anatase cell of 8 TiO2 units in which lead replaces 2 of the titanium atoms and 2 oxygen atoms are missing, most stable of the configurations tested, unstressed P-1 structure / PBEsol (remark: not checked against measurements; the anatase cell is probably only metastable) / effective coordination number of Pb 5.2 / max. Pb displacement from ideal site 0.81 Å / max. O displacement from ideal site 1.55 Å